DFT results

Crystal, Symmetry, Method, Remark, Result
orthorhombic Ti6Pd5Sb, Cmmm, r2SCAN, -, resistivity times mean free path along worst axis 17.9 ×10⁻¹⁶ Ω m²
triclinic C10H8CdClN3S, P-1, r²SCAN+rVV10, -, mean Bader basin volume (Cd) 15.7 Å³; mean Bader basin volume (C) 10.3 Å³; mean Bader basin volume (N) 16.0 Å³; mean Bader basin volume (H) 5.9 Å³; mean Bader basin volume (S) 28.0 Å³; mean Bader basin volume (Cl) 32.3 Å³
rhombohedral LiFe6Ge4, R-3m, r2SCAN, -, interband ε2 (3 eV) 15; interband ε2 (5 eV) 9.9
orthorhombic C13H9CoNO5, Imma, r²SCAN+rVV10, -, computed least direct gap 1.40 eV
monoclinic Na2CaPuBr8, P2/m, r²SCAN+U, -, computed least direct gap 0.66 eV; computed band gap with spin-orbit coupling 0.72 eV
trigonal CoPt2O6, P-31m, r²SCAN+U, -, computed whole band gap of the insulating spin 1.93 eV
orthorhombic BaNiO2, Cmcm, r²SCAN+U, -, mean Bader basin volume (Ba) 24.0 Å³; mean Bader basin volume (Ni) 12.3 Å³; mean Bader basin volume (O) 13.2 Å³
tetragonal Co2CuGa3, P4/mmm, r2SCAN, "metallic, and in good metals electrons carry most of the heat", bulk over shear modulus 2.41; longitudinal sound speed 5.30 km/s; transverse sound speed 2.74 km/s; mean sound speed 3.06 km/s; Debye temperature 397 K; minimum lattice thermal conductivity 1.1 W/(m K)
monoclinic Au8InAl2, C2/m, r2SCAN, -, field gradient Vzz (In) -7.71 ×10²¹ V/m²; field gradient's asymmetry (In) 0.39; quadrupole coupling size (In) 144 MHz; highest NQR line (In) 23.7 MHz; field gradient Vzz (Al) -1.32 ×10²¹ V/m²; field gradient's asymmetry (Al) 0.51
hexagonal MgPd3Au2, P-62m, r2SCAN, -, absorption of a small sphere in water (400 to 700 nm) 18 μm²/μm³; absorption of a small sphere in water (700 to 1350 nm) 5.8 μm²/μm³
kesterite Cu2BeSnSe4, -, r2SCAN, -, mean Bader basin volume (Cu) 15.2 Å³; mean Bader basin volume (Be) 2.5 Å³; mean Bader basin volume (Sn) 21.2 Å³; mean Bader basin volume (Se) 29.5 Å³
orthorhombic La4MgAg3, Pmmm, r2SCAN, -, "electrons per atom (filled shells, La 5d) 2.4; band centre from the Fermi level (filled shells, La 5d) -1.48 eV; electrons per atom (filled shells, La 4f) 0.1; band centre from the Fermi level (filled shells, La 4f) -1.23 eV; electrons per atom (filled shells, Ag 4d) 9.7; band centre from the Fermi level (filled shells, Ag 4d) -5.00 eV"